gas-phase oxidative addition Rh(C2H4)Cp + PH3 → RhH(C2H4)(PH2)Cp / ωB97X-D3(BJ) / Hirshfeld charge on the Rh in the product 0.32 e
gas-phase reaction Rh(hfac)(CO) + HCl → RhH(hfac)Cl(CO), hfac: hexafluoroacetylacetonate / ωB97X-D3(BJ) / Hirshfeld charge on the Rh in the product 0.44 e